Simulation summary

HSE06 on r2SCAN geometries run on amorphous In-Zn oxide (In:Zn = 2:1), In atom (bonded to 5 O; 2.73 Å from the defect) at an O vacancy (charge +2; the missing O was bonded to 3 In and 1 Zn; nearest metals In at 2.3 Å, Zn at 2.4 Å, In at 2.7 Å, In at 2.8 Å and In at 3.0 Å) (remark: such values missed their lab check, which had only other elements; a learned potential made the glass; includes a lasting rearrangement of the glass) finished: nuclear quadrupole interaction constant C_Q(¹¹⁵In) = -322 MHz
HSE06 on r2SCAN geometries run on amorphous In-Zn-O with In:Zn = 1:2, In atom (bonded to 6 O; 3.60 Å from the defect) at an O vacancy holding one H (charge -1; as H on metal; the missing O was bonded to 4 Zn; nearest metals Zn at 1.6 Å, Zn at 1.6 Å, Zn at 1.8 Å, Zn at 2.1 Å and Zn at 3.3 Å) (remark: such values missed their lab check, which had only other elements; a learned potential made the glass; it may ionize in a larger cell; metals trap two of the electrons, and in HSE06 such forms are almost never as stable as charge +1) finished: nuclear quadrupole interaction constant C_Q(¹¹⁵In) = -283 MHz
DFT (r2SCAN) run on a-InGaZnO (In:Ga:Zn = 3:1:1), In atom (bonded to 5 O; 3.57 Å from the defect) at interstitial H (charge -1; as H on metal; nearest metals Ga at 1.8 Å, In at 1.9 Å, Zn at 3.0 Å, In at 3.4 Å and In at 3.4 Å) (remark: such values missed their lab check, which had only other elements; a learned potential made the glass; usually not the lowest form at this charge) finished: nuclear quadrupole interaction constant C_Q(¹¹⁵In) = -218 MHz, quadrupole asymmetry parameter η = 0.45
DFT (r2SCAN) run on amorphous In-Ga-O with In:Ga = 2:1, In atom (bonded to 6 O at 2.01 to 2.32 Å), pristine, quenched model 6 (remark: such values missed their lab check, which had only other elements; a learned potential made the glass) finished: nuclear quadrupole interaction constant C_Q(¹¹⁵In) = -368 MHz, quadrupole asymmetry parameter η = 0.45